Simulation summary

The etch step Cl2(g) → 2 Cl (each on 1 Ir) (Cl2 breaking its Cl-Cl bond) on bare IrO2(110) (1.20 nm² cell) was studied in transition-state theory on rev-vdW-DF2//r²SCAN+rVV10 (remark: not checked against measurements; the saddle may be that of another motion), where its log10 of the kinetic constant in s⁻¹ for the adsorbed molecule passing over the barrier at 25 °C equals 11.6, its log10 of the kinetic constant in s⁻¹ for the adsorbed molecule passing over the barrier at 250 °C equals 11.9 and its log10 of the kinetic constant in s⁻¹ for the adsorbed molecule passing over the barrier at 600 °C equals 12.0. The reaction Si-H* + SiCl4 → Si-SiCl3* + HCl (ligand exchange on a hydrogen-ended surface) on dimerized Si(100)-(2×1), θ(H) = 1 ML, one H on every dimer atom (1.18 nm² cell) was studied in transition-state theory on r²SCAN+rVV10 (remark: not checked against measurements), where its log10[k(300 °C)/s⁻¹], starting from the adsorbed state equals -4.4 and its log10[k(400 °C)/s⁻¹], starting from the adsorbed state equals -1.8.